Simulation summary

formula & symmetry & case & method & remark & magnitude of the Ce displacement from its lattice site for defect charge -1 [Å] \\
\hline
beta-Si$_3$N$_4$ & #176 & Ce$_{Si}$ center & DD-RSH-CAM & this charge state isn't settled & 2.19 \\